Calculated properties

gaseous CF3CH=CF2, name: 1,1,3,3,3-pentafluoropropene by binary-encounter-Bethe (BEB) theory on G0W0 levels//ωB97X-D3(BJ) (remark: this method missed its lab check) → peak total electron-impact ionization cross section 10.7 Å²